Calculated properties

We ran DFT (LDA) on Mg4CuO5 (I4/mmm) (remark: doubtful: the run may have ended in a false, metastable or unconverged electronic or spin state) and found that its density of states within about 0.2 eV of the Fermi level is 0.303 states/eV per atom and its largest spin moment on one atom is 0.000 μB. We ran HISS on a (001) slab of YGeBi (Cmcm) (d_slab = 10.4 Å) and found that its density of states within about 0.2 eV of the Fermi level is 0.365 states/eV per atom. When a (010) slab of Mg2La3In4 (C2/m) (d_slab = 5.0 Å) is calculated with r2SCAN+D3(BJ), the density of states within about 0.2 eV of the Fermi level is 0.961 states/eV per atom. When a (10-10)-oriented slab of MgAl2B6 (~14 Å slab cut parallel to {11-20} of the hexagonal parent structure, with Ga occupying the outermost Al sites) is calculated with DFT (LDA), the density of states within about 0.2 eV of the Fermi level is 0.179 states/eV per atom. We ran DFT (LDA) on a (100) slab of ordered In0.6Ga0.4Te (C2/m) (d_slab = 10.9 Å) (remark: doubtful) and found that its density of states within about 0.2 eV of the Fermi level is 0.244 states/eV per atom. When a (100) slab of SrCu2As2 (P4/nmm) (d_slab = 6.4 Å) is calculated with optPBE-vdW, the density of states within about 0.2 eV of the Fermi level is 0.457 states/eV per atom. We ran DFT-r2SCAN on a (110) slab of AgAl3 (P4/nmm) (d_slab = 8.1 Å) and found that its density of states within about 0.2 eV of the Fermi level is 0.415 states/eV per atom. When the (110) surface of WMo2Cr (P4mm) (6.5 Å film) is calculated with r2SCAN+rVV10, the density of states within about 0.2 eV of the Fermi level is 0.787 states/eV per atom. We ran DFT (LDA) on CaMg5Cu2 (Immm) and found that its density of states within about 0.2 eV of the Fermi level is 0.471 states/eV per atom. When the (001) surface of Ta4InSe4S4 (F-43m) (10.4 Å film) is calculated with DFT-r2SCAN, the density of states within about 0.2 eV of the Fermi level is 0.330 states/eV per atom. When a (010) slab of CaIr2B2 (Fddd) (d_slab = 4.6 Å) is calculated with r2SCAN+SOC (remark: doubtful), the density of states within about 0.2 eV of the Fermi level is 0.372 states/eV per atom. When a (10-10) slab of Hf2CrB6 (P6/mmm) (d_slab = 13.8 Å) is calculated with DFT-PBEsol, the density of states within about 0.2 eV of the Fermi level is 0.285 states/eV per atom, the spin polarisation near the Fermi level is 15.75 % and the largest spin moment on one atom is 1.517 μB. When a 2D sheet of nickel selenide (R-3m) (1 monolayer) is calculated with DFT-r2SCAN, the density of states within about 0.2 eV of the Fermi level is 0.765 states/eV per atom. We ran DFT-HSE06 on a (100) slab of LaRhNiSnAs (P4/nmm) (d_slab = 12.8 Å) and found that its density of states within about 0.2 eV of the Fermi level is 0.452 states/eV per atom. When Mg4Cu2Zn (R-3m) is calculated with r2SCAN+D3(BJ)-ATM, the density of states within about 0.2 eV of the Fermi level is 0.277 states/eV per atom. When a (100) slab of HfNi7As2 (I4/mmm) (d_slab = 5.6 Å) is calculated with r2SCAN+SOC, the density of states within about 0.2 eV of the Fermi level is 0.659 states/eV per atom.